Calculated properties

Q: What does HISS give for amorphous indium zinc oxide (1:3 In:Zn) with one O replaced by N (at an O site originally bonded to Zn at 2.02 Å, In at 2.11 Å, In at 2.11 Å, In at 2.45 Å) (remark: a learned potential made the glass; not checked against measurements, and a related check on crystals missed; one site in one model)?
A: The Ec − ε(+1/-1) is 0.96 eV and the ε(+1/-1) − Ev is 2.01 eV.

Q: What does r2SCAN on HSE06 geometries give for H in an interstitial position complexed with an In-site vacancy in bixbyite In₂O₃ (charge -1, spin 1/2, on the In site with 6 O at a mean 2.19 Å, about C1 symmetry, nucleus: O with 3 In at 2.18 to 2.29 Å, with the most spin) (remark: this charge is never the stable one; in a test radical the isotropic part was over 25% off the all-electron value)?
A: The isotropic ¹⁷O HFCC is -96.4 MHz and the anisotropic part b of the ¹⁷O hyperfine interaction (A∥ = a_iso + 2b) is -119 MHz.